DFT results

At the r2SCAN+rVV10 with HSE06 band edges level, a hydrogen interstitial defect in cadmium telluromolybdate (No. 113) shows an unpaired electron number in the q = +1 state of 0.00, an unpaired electron number in the q = 0 state of 1 and an unpaired electron number in the q = -1 state of 0.00. According to r2SCAN with HSE06 band edges, an aluminum atom occupying a germanium lattice site in silver metagermanate (No. 19) (remark: further charges may be stable) has an unpaired electron number in the q = 0 state of 1 and an unpaired electron number in the q = -1 state of 0.00. According to r2SCAN with HSE06 band edges, a cobalt atom occupying a gallium lattice site in ordered Ga0.75Al0.25N (No. 6) (Wyckoff position 1b at (0.0, 0.5, 0.5)) has an unpaired electron number in the q = +2 state of 0.00, an unpaired electron number in the q = +1 state of 5, an unpaired electron number in the q = 0 state of 4 and an unpaired electron number in the q = -1 state of 3. According to r2SCAN with HSE06 band edges, a magnesium atom occupying an aluminum lattice site in ordered Sc0.125Al0.875N (No. 8) (Wyckoff position 2a (0.51, 0, 0.01)) (remark: further charges may be stable) has an unpaired electron number in the q = 0 state of 1 and an unpaired electron number in the q = -1 state of 0.00. According to r2SCAN with HSE06 band edges, the nitrogen self-interstitial in lithium carbodiimide (No. 139) has an unpaired electron number in the q = +1 state of 0.00, an unpaired electron number in the q = 0 state of 1, an unpaired electron number in the q = -1 state of 0.00 and an unpaired electron number in the q = -2 state of 1. According to r2SCAN with HSE06 band edges, Bi on C's site in 4H-SiC (P63mc) (site 2b at 1/3 2/3 0.44) has an unpaired electron number in the q = +1 state of 0.00 and an unpaired electron number in the q = 0 state of 1. According to r2SCAN+rVV10 with HSE06 band edges, a calcium atom occupying a molybdenum lattice site in molybdenite (molybdenum(IV) sulfide) (No. 194) (remark: further charges may be stable) has an unpaired electron number in the q = 0 state of 2. At the r2SCAN with HSE06 band edges level, a magnesium atom occupying a lanthanum lattice site in La4Bi2O9 (No. 1) (Wyckoff position 1a (0, 0, 0)) (remark: further charges may be stable) shows an unpaired electron number in the q = 0 state of 1 and an unpaired electron number in the q = -1 state of 0.00.